crystal  symmetry  case  functional  remark  result
TaGaOCl4  #5  2D sheet, 1-layer-thick film  HSE06  -  electron affinity 4.7 eV
HfNb2C2  #12  point defect Na(Hf), on 1 of 7 sublattice sites  r²SCAN  -  near-Fermi-level density of states (DOS, window half-width ≈ 0.4 eV) 0.397 states/eV per atom
Zr6PtPd  I4/mmm  (100) surface, 4.7 Å film  HSE12s  doubtful: it includes the strain energy of another functional's geometry  specific surface energy 1.6 J m⁻²
NdSF  P4/nmm  (001) surface, 20.4 Å film  PBEsol  -  net spin moment 1.0 μ_B/atom
Ni2Ge  #194  point defect Cd(Ge), on 1 of 12 sublattice sites  HSE06  -  near-Fermi-level density of states (DOS, window half-width ≈ 0.4 eV) 0.400 states/eV per atom
HfVGa  Imma  W substituting for V, 1 in 12  WC  -  near-Fermi-level density of states (DOS, window half-width ≈ 0.4 eV) 0.917 states/eV per atom
TaW  #2  neutral point defect N(i), W-rich case, periodic cell with 32 atoms  vdW-DF  doubtful: it includes the strain energy of another functional's geometry  defect formation energy -1.5 eV
TaVMo8Si6  #5  neutral point defect Vac(Si) (next to 8 Mo, 1 Ta and 1 V), 32-atom supercell  r²SCAN+SOC  -  near-Fermi-level density of states (DOS, window half-width ≈ 0.4 eV) 0.614 states/eV per atom
(100)-oriented Ba3Pt7Ga2 surface  #12  9.2 Å slab  r²SCAN  -  work function 3.3 eV
Ti2TaNbN4  I4/mmm  -  HSE06  -  near-Fermi-level density of states (DOS, window half-width ≈ 0.4 eV) 0.351 states/eV per atom
NaYP2S6  P-1  neutral S vacancy (site 2 of 6), 40-atom cell, from the pure elements  MACE-MPA-0 (machine-learned potential)  -  defect formation energy 1.0 eV
Hf2Zr6CN7  #2  -  r²SCAN  -  near-Fermi-level density of states (DOS, window half-width ≈ 0.4 eV) 0.300 states/eV per atom
Fr4TlBr5  I4  -  HSE06  doubtful: it includes the strain energy of another functional's geometry  ΔHf -1.7 eV/atom
(010)-oriented AlNbO4 surface  #18  4.9 Å slab  TASK  -  ionization potential (IP) 6.7 eV
(10-11)-oriented CsSrBr3 surface  #148  13.4 Å slab  PBEsol  -  electron affinity 1.9 eV
κ-Co3AlC  -  -  PBEsol  -  near-Fermi-level density of states (DOS, window half-width ≈ 0.4 eV) 0.710 states/eV per atom
Na2ScSbSe4  #10  point defect Sn(Sb), on 1 of 4 sublattice sites  r²SCAN+D3(BJ)  -  calculated max. energy gap near EF 0.967 eV; calculated energy gap between occupied and unoccupied states 0.000 eV
SrAgCrSe3  #11  neutral point defect V(Cr), 24-atom supercell  r²SCAN  -  mean outward NN displacement Δr around the defect 0.241 Å; largest host-atom relaxation distance 1.094 Å
MgCdZnS3  Cm  neutral Mg vacancy, 36-atom cell  r²SCAN  -  mean outward NN displacement Δr around the defect 0.000 Å; largest host-atom relaxation distance 0.088 Å
(10-10)-oriented ScHfP2 surface  #166  5.3 Å slab  HSE06  -  work function 4.2 eV
MnBiS2Cl  #62  -  LDA  not the ground state  largest local spin magnetic moment μ_spin 4.420 μB
(11-20)-oriented BaSrPt surface  #156  8.8 Å slab  HSE06  -  calculated bandgap energy 0.0 eV
Ge3Si3N8  #9  -  MS1  -  volume 11 Å³ per atom
Al2SiS  #122  -  HISS  -  calculated Eg^dir 2.409 eV
BaCu2GaS4  #121  -  r²SCAN  -  near-Fermi-level density of states (DOS, window half-width ≈ 0.4 eV) 0.415 states/eV per atom
In2Ga2Al3Sb7  #1  point defect Te(Sb) (site 3 of 7), on 1 of 14 sublattice sites  r²SCAN+D4  doubtful  substitution energy 0.4 eV
SnGe4Si  #6  neutral point defect V(Sn) (next to 4 Ge), 24-site supercell, all Δμ = 0 relative to the elemental phases  LDA  doubtful: it includes the strain energy of another functional's geometry  defect formation energy 2.3 eV
CsKO2  #15  point defect Ba(K), on 1 of 8 sublattice sites  r²SCAN+D3(BJ)  -  substitution energy -0.2 eV
Hf5Te4  I4/m  (110) surface, 22.5 Å film  N12  doubtful: it includes the strain energy of another functional's geometry  specific surface energy 0.6 J m⁻²
(11-20)-oriented Mg2Zn3S3Te2 surface  #160  4.1 Å slab  PBEsol  -  ionization potential (IP) 6.0 eV
(10-10)-oriented Co3Pd surface  #194  8.9 Å slab  WC  -  net spin moment 1.5 μ_B/atom
Pt3Al  Pm-3m  (311) surface, 5.8 Å film  HSE06  doubtful: the cells may differ in a second way, such as a distortion that only some of them made, so their differences needn't come from the stated change  work function 5.2 eV